PW91 gives a (001) slab of B1 indium(III) nitride (film thickness 13.9 Å) (remark: doubtful: it includes the strain energy of another functional's geometry) a surface energy γ of 0.7 J/m^2.
PET-OMat-S (machine-learned potential) gives a (110) slab of nickel monoaluminide (NiAl) (P213, no. 198) (film thickness 9.8 Å) a surface energy γ of 2.1 J/m^2.
PBE gives a (001) slab of titanium mononitride (TiN) (film thickness 4.2 Å) a surface energy γ of 1.4 J/m^2.
SCAN predicts that a (11-20) slab of Sc3AlN4 (R-3m, no. 166) (film thickness 4.7 Å) (remark: doubtful: it includes the strain energy of another functional's geometry) has a surface energy γ of 3.2 J/m^2.
PBEsol predicts that a (110) slab of Ni2CuZn (Fm-3m, no. 225) (film thickness 4.0 Å) (remark: doubtful: it includes the strain energy of another functional's geometry) has a surface energy γ of 1.9 J/m^2.
PBE predicts that the (010) surface of AuCuSn2 (Imm2) (15.7 Å film) has a surface energy γ of 0.9 J/m^2.
optB88-vdW gives a (010) slab of Sc4AlInN6 (Pmmn, no. 59) (film thickness 4.7 Å) (remark: doubtful: it includes the strain energy of another functional's geometry) a surface energy γ of 3.1 J/m^2.
PET-OMat-S (machine-learned potential) gives a (100) slab of KC (Immm, no. 71) (film thickness 7.0 Å) a surface energy γ of 0.3 J/m^2.
PBEsol gives a (001) slab of rock salt lanthanum monosulphide (Fm-3m, no. 225) (film thickness 17.4 Å) a surface energy γ of 0.7 J/m^2.
PET-MAD-S 1.6 (machine-learned potential) predicts that the (100) surface of MgPb (Pmma) (8.0 Å film) (remark: doubtful) has a surface energy γ of 0.4 J/m^2.
vdW-DF-cx gives a (001) slab of Ni3Al4 (C2/m, no. 12) (film thickness 9.1 Å) a surface energy γ of 1.9 J/m^2.
PET-MAD-S 1.6 (machine-learned potential) gives a (10-10) slab of TaNb2N3 (R32, no. 155) (film thickness 4.4 Å) a surface energy γ of 3.3 J/m^2.